crystal & symmetry & case & functional & remark & result \\
\hline
Pt6TaGe & P4/mmm & - & LAK & - & average DOS within approximately ±0.2 eV of the Fermi level 0.502 states/eV per atom \\
SnTe2 & R-3m & - & BEEF-vdW & - & average DOS within approximately ±0.2 eV of the Fermi level 0.563 states/eV per atom \\
CdSr2GeN & P21/m & (001) biaxial strain, ε = -3% & hybrid DFT (HSE06) & - & average DOS within approximately ±0.2 eV of the Fermi level 0.325 states/eV per atom; mean biaxial stress (tension positive) -3.297 GPa \\
Ga4SrGe3 & P4/mmm & - & SCAN+rVV10 & - & average DOS within approximately ±0.2 eV of the Fermi level 0.426 states/eV per atom \\
Pb3PdP4 & I-42m & - & SCAN & - & average DOS within approximately ±0.2 eV of the Fermi level 0.241 states/eV per atom \\
Ga3Co2Mg2 & C2/m & - & DFT (r2SCAN) & - & average DOS within approximately ±0.2 eV of the Fermi level 0.552 states/eV per atom \\
Ga4BN4As & R3m & keeping the Al4BN4As lattice & rev-vdW-DF2 & - & average DOS within approximately ±0.2 eV of the Fermi level 0.120 states/eV per atom \\
WZrSTe3 & P3m1 & - & rev-vdW-DF2 & doubtful & average DOS within approximately ±0.2 eV of the Fermi level 0.376 states/eV per atom \\
Ni5Pr & P6/mmm & - & DFT (PBEsol) & doubtful: the cells may differ in a second way, such as a distortion that only some of them made, so their differences needn't come from the stated change & average DOS within approximately ±0.2 eV of the Fermi level 2.669 states/eV per atom \\
CuAuBa2As2 & P-6m2 & - & DFT (PBEsol) & - & average DOS within approximately ±0.2 eV of the Fermi level 0.137 states/eV per atom \\
AgCl4 & C2/m & - & SCAN+rVV10 & doubtful & average DOS within approximately ±0.2 eV of the Fermi level 0.599 states/eV per atom \\
Cu8Ag & R-3 & - & DFT (PBEsol) & doubtful & average DOS within approximately ±0.2 eV of the Fermi level 0.299 states/eV per atom \\
Sr2Au2Bi & Immm & - & DFT (PBEsol) & - & average DOS within approximately ±0.2 eV of the Fermi level 0.434 states/eV per atom \\
V2SnS5Te & P3m1 & (0001) biaxial strain, ε = +1% & DFT (r2SCAN) & - & average DOS within approximately ±0.2 eV of the Fermi level 0.156 states/eV per atom; degree of spin polarisation around E_F 79.47 %; maximum local spin moment 1.294 μ_B \\
WAgCoCu & F-43m & - & MGGAC & doubtful & average DOS within approximately ±0.2 eV of the Fermi level 0.560 states/eV per atom; maximum local spin moment 1.770 μ_B \\
TiK2N2 & P-3m1 & under biaxial strain of +2.4% in the (0001) plane, other dimensions fixed & rev-vdW-DF2 & - & average DOS within approximately ±0.2 eV of the Fermi level 0.484 states/eV per atom; total energy per atom referenced to zero strain 11.38 meV atom⁻¹; mean biaxial stress (tension positive) 3.892 GPa \\